DFT results

According to r²SCAN+rVV10, cubic YSb (100)/cubic BAs (110) has a shortest distance across of 2.51 Å and an interface dipole of -0.987 eV.